DFT results

At the r²SCAN+rVV10//rev-vdW-DF2 level, the reaction N2H4* → 2 NH2* on Ru(0001) precovered with 0.6 cymene per nm² (1.59 nm² cell, cymene: p-cymene) (remark: the same calculation in rev-vdW-DF2 missed its lab check on clean surfaces' barriers; the clean surface's cell may differ in width) shows a ΔΔE_TS (covered − clean, each vs. gas phase) of 0.28 eV.